Calculated properties

Mg3Au2Zn2 (space group Cmmm) by r2SCAN+SOC (remark: doubtful: it includes the strain energy of another functional's geometry) => formation enthalpy -0.35 eV atom⁻¹